* gaseous SOBr⁺, singlet, cation of: bromooxosulfur: ωB97X-D3(BJ) r(S-O) 1.416 Å, r(S-Br) 2.077 Å, angle Br-S-O 113 deg
* gaseous S(OEt)2: PBE0-D3(BJ) central-atom-to-ligand S-O distance 1.628 Å, IAO net atomic charge on the central sulfur atom 0.62 e, q_Bader(S), central atom 1.14 e
* gaseous SOF4, name: thionyl tetrafluoride: ωB97X-D3(BJ) r(S-O) 1.411 Å, length of the shortest bond between central S and ligand F 1.550 Å, longest S–F distance from the central atom to a ligand 1.604 Å, smallest F–S–F valence angle 86 deg, largest F–S–F bond angle 164 deg, smallest F–S–O bond angle 98 deg
* gaseous SO2Cl⁺, singlet, cation of: chlorodioxosulfur: ωB97X-D3(BJ) centre-to-ligand S–O distance 1.398 Å, r(S-Cl) 1.900 Å, angle Cl-S-O 115 deg, O–S–O angle 131 deg
* gaseous SO2Br⁻, singlet, anion of: bromodioxosulfur: ωB97X-D3(BJ) centre-to-ligand S–O distance 1.450 Å, r(S-Br) 2.663 Å, angle Br-S-O 102 deg, O–S–O angle 115 deg
* gaseous SOF3⁻, singlet, anion of: trifluorooxosulfur: ωB97X-D3(BJ) r(S-O) 1.440 Å, length of the shortest bond between central S and ligand F 1.627 Å, longest S–F distance from the central atom to a ligand 1.813 Å, smallest F–S–F valence angle 86 deg, largest F–S–F bond angle 166 deg, smallest F–S–O bond angle 96 deg